First-principles data

At the DFT-PBEsol level, Ga₂In₃P₄As [I-4m2, #119] (at 3 GPa) shows a harmonic average of the effective mass of holes over crystal directions of 0.144 m_0.
At the DFT (r2SCAN) level, PbSnSr₂O₆ [C2/m, #12] (remark: doubtful) shows a harmonic average of the effective mass of holes over crystal directions of 1.893 m_0.
According to hybrid DFT (HSE06), BiScS₃ [R3c, #161] (+2% biaxial strain in the (0001) plane, other dimensions held) (remark: doubtful: two programs disagree under PBEsol) has a harmonic average of the effective mass of holes over crystal directions of 0.980 m_0.
According to DFT-PBEsol, Al₄BP₅ [R3m, #160] has a harmonic average of the effective mass of holes over crystal directions of 0.337 m_0.
According to r²SCAN+D3(BJ), C₁₄H₁₆Cl₂N₂O₆ [P-1, #2] (-2.4% biaxial strain in the (100) plane) has a harmonic average of the effective mass of holes over crystal directions of 4.491 m_0.
According to DFT-PBEsol, MgPbS₂ [P3m1, #156] (at 2 GPa) has a harmonic average of the effective mass of holes over crystal directions of 0.592 m_0.
At the TM level, C₅H₇N₁₁O₆ [P-1, #2] (remark: doubtful) shows a harmonic average of the effective mass of holes over crystal directions of 5.131 m_0.
According to DFT (LDA), WAlO4 [C2/m] (+3% biaxial strain in the (100) plane, other dimensions held) (remark: doubtful) has a harmonic average of the effective mass of holes over crystal directions of 6.038 m_0.
At the TM level, VCu₂NaS₄ [P-42m, #111] (-1.2% uniaxial strain along [110]) (remark: doubtful) shows a harmonic average of the effective mass of holes over crystal directions of 0.838 m_0.
At the hybrid DFT (HSE06) level, ZnPb₄S₅ [I4, #79] (remark: doubtful) shows a harmonic average of the effective mass of holes over crystal directions of 0.438 m_0.
At the DFT (r2SCAN) level, YGeTaO₆ [P4₂nm, #102] shows a harmonic average of the effective mass of holes over crystal directions of 2.368 m_0, a modulus of rigidity (Hill average) of 98.57 GPa, a Young's modulus E in the Hill approximation of 256.1 GPa, an elastic stiffness constant C11 of 285.1 GPa and an elastic stiffness constant C12 of 180.3 GPa.
At the mBJ level, BaSrZr2O6 [Amm2] (-1% biaxial strain in the (100) plane) (remark: doubtful: the result may have an error that comes from the set-up or the analysis) shows a harmonic average of the effective mass of holes over crystal directions of 1.647 m_0.
At the DFT (LDA) level, urea (CH4N2O) [P-421m] (at 2 GPa) shows a harmonic average of the effective mass of holes over crystal directions of 3.794 m_0.
According to rev-vdW-DF2, Sc₂S₂Se [R-3m, #166] has a harmonic average of the effective mass of holes over crystal directions of 0.379 m_0, a modulus of rigidity (Hill average) of 21.68 GPa, a Young's modulus E in the Hill approximation of 54.49 GPa, an elastic stiffness constant C11 of 111.6 GPa and an elastic stiffness constant C12 of 29.15 GPa.
According to DFT (LDA), HgMgS₂ [P3m1, #156] (at 2 GPa) has a harmonic average of the effective mass of holes over crystal directions of 0.254 m_0.
At the DFT (r2SCAN) level, Ir₅Ta₄Sb₅ [I-4, #82] shows a harmonic average of the effective mass of holes over crystal directions of 0.725 m_0.